| crystal | space group | method | result |
|---|---|---|---|
| trigonal PrAu₃In₂ | P3̄m1 | GGA-PBEsol | average volume per atom 21.5 Å³ per atom |
| trigonal Ge₃SbTe₂ | P3̄m1 | r2SCAN+rVV10, from the Fermi surface | ⟨ħω_p⟩ 6.50 eV |